Computed values

Crystal	Space group	Functional	Result
SrAgGa2Al	I-4m2, No. 119	r2SCAN	product of resistivity and electron mean free path along the least favourable axis 16.1 ×10⁻¹⁶ Ω m²
BaAg2Bi2	P4/nmm, No. 129	r²SCAN+rVV10	product of resistivity and electron mean free path along the least favourable axis 111 ×10⁻¹⁶ Ω m²
Zr2Pd2Ga3	C2/m, No. 12	r2SCAN	product of resistivity and electron mean free path along the least favourable axis 28.0 ×10⁻¹⁶ Ω m²
Pt2ZnSi2	C2/m, No. 12	r2SCAN	product of resistivity and electron mean free path along the least favourable axis 21.3 ×10⁻¹⁶ Ω m²
CaNi2Zn10	Fmmm, No. 69	r2SCAN	product of resistivity and electron mean free path along the least favourable axis 14.3 ×10⁻¹⁶ Ω m²
La2Au2Zn15	R-3m, No. 166	r2SCAN	product of resistivity and electron mean free path along the least favourable axis 22.1 ×10⁻¹⁶ Ω m²
BaAgSn2Se6	C2/c, No. 15	r²SCAN+rVV10	product of resistivity and electron mean free path along the least favourable axis 150 ×10⁻¹⁶ Ω m²
Y4Ni2Ga5	P2/m, No. 10	r2SCAN	product of resistivity and electron mean free path along the least favourable axis 25.0 ×10⁻¹⁶ Ω m²
Sc2MgO	R-3m, No. 166	r2SCAN	product of resistivity and electron mean free path along the least favourable axis 21.3 ×10⁻¹⁶ Ω m²
Ti3RuO8	Immm, No. 71	r2SCAN	product of resistivity and electron mean free path along the least favourable axis 967 ×10⁻¹⁶ Ω m²
Ba2Pd6InSb	R-3m, No. 166	r2SCAN	product of resistivity and electron mean free path along the least favourable axis 143 ×10⁻¹⁶ Ω m²
TbNiBC	P4/nmm	r2SCAN	product of resistivity and electron mean free path along the least favourable axis 26.3 ×10⁻¹⁶ Ω m²
BaRhO3	R-3m	r2SCAN	product of resistivity and electron mean free path along the least favourable axis 121 ×10⁻¹⁶ Ω m²; degree of transport spin polarisation -100 %
Ti2PdAu6	C2/m	r2SCAN	product of resistivity and electron mean free path along the least favourable axis 39.9 ×10⁻¹⁶ Ω m²
Ag5Br4Cl2	C2/m, No. 12	r²SCAN+rVV10	product of resistivity and electron mean free path along the least favourable axis 171 ×10⁻¹⁶ Ω m²
Y3Pd3Cu	Imm2	r2SCAN	product of resistivity and electron mean free path along the least favourable axis 24.2 ×10⁻¹⁶ Ω m²
ScAgAu3	Cm, No. 8	r2SCAN	product of resistivity and electron mean free path along the least favourable axis 18.2 ×10⁻¹⁶ Ω m²
AuTaS2	P63/mmc, No. 194	r2SCAN	product of resistivity and electron mean free path along the least favourable axis 165 ×10⁻¹⁶ Ω m²
HfNi3Zn9	C2/m	r2SCAN	product of resistivity and electron mean free path along the least favourable axis 18.8 ×10⁻¹⁶ Ω m²
Ca2Rh3Au	R-3m, No. 166	r2SCAN	product of resistivity and electron mean free path along the least favourable axis 48.0 ×10⁻¹⁶ Ω m²
AgGa2Al6	C2/c, No. 15	r2SCAN	product of resistivity and electron mean free path along the least favourable axis 13.5 ×10⁻¹⁶ Ω m²
Co3Ge2	P-6m2	r2SCAN	product of resistivity and electron mean free path along the least favourable axis 27.1 ×10⁻¹⁶ Ω m²
Ni7Cu4Zn	P-1	r2SCAN	product of resistivity and electron mean free path along the least favourable axis 11.5 ×10⁻¹⁶ Ω m²; degree of transport spin polarisation 78 %
Rh4Cu5	I4/mmm, No. 139	r2SCAN	product of resistivity and electron mean free path along the least favourable axis 9.04 ×10⁻¹⁶ Ω m²; degree of transport spin polarisation 12 %